At the rev-vdW-DF2 level, lutetium fluoride (P-3m1, No. 164) shows a volume of 14 Å³ per atom.
According to LDA, Sc3SbBi2 (P-3m1, No. 164) has a formation energy of -0.9 eV per atom.
At the HSE06 level, Rb2TlInTe2 (Pm, No. 6) shows a formation energy of -0.7 eV per atom.
At the r2SCAN+D3(BJ)-ATM level, LaRh2B2N (I4/mmm, No. 139) shows a density of states within about 0.2 eV of the Fermi level of 0.160 states/eV per atom.
According to PBEsol, CsRbCaCl4 (I4mm, No. 107) has a lowest optical phonon at the zone centre (negative if imaginary) of 10.56 cm⁻¹, a mean electronic relative permittivity of 2.597, a long-wavelength refractive index (mean over directions) of 1.611 and a birefringence (extraordinary less ordinary index) of 0.003.
At the r2SCAN+D3(BJ) level, barium platinate (Cmcm, No. 63) shows a formation energy of -1.6 eV per atom.
At the HSE06 level, Cs5ClI4 (Immm, No. 71) (with the lattice vectors of Rb5ClI4) shows a theoretical smallest direct gap of 5.169 eV.
At the r²SCAN level, CsLi2Bi (Pmmn, No. 59) (remark: doubtful) shows a mean electronic relative permittivity of 6.451 and a long-wavelength refractive index (mean over directions) of 2.540.
At the PET-MAD-S 1.6+D3(BJ) (machine-learned potential) level, Cs3RbTeHI (I4mm, No. 107) shows a shear modulus (Hill average) of 6.40 GPa, a Young's modulus (Hill average) of 16.26 GPa, an elastic constant C11 of 21.07 GPa, an elastic constant C12 of 4.42 GPa, an elastic constant C13 of 7.66 GPa and an elastic constant C33 of 26.10 GPa.
At the HSE06 level, Si3C (P6_3mc, No. 186) shows a volume of 15 Å³ per atom.
According to DSH+SOC, Tl2PdCl3Br (Amm2, No. 38) (uniaxially strained by -0.8% along [001]) has a theoretical smallest direct gap of 3.881 eV.
At the PET-MAD-S 1.6 (machine-learned potential) level, TlCaRhI6 (P312, No. 149) shows a volume of 41 Å³ per atom.
At the HSE06+D3(BJ) level, InBr2Cl (P1) shows a volume of 29 Å³ per atom.
At the PBEsol level, PdRh2Pt (I-4m2) shows a volume of 14 Å³ per atom.
At the AM05 level, osmium disilicide (Fm-3m, No. 225) shows a lowest optical phonon at the zone centre (negative if imaginary) of 250.6 cm⁻¹.
At the HSE06 level, NiCu3Al4 (P4/mmm, No. 123) shows a lowest optical phonon at the zone centre (negative if imaginary) of 93.62 cm⁻¹.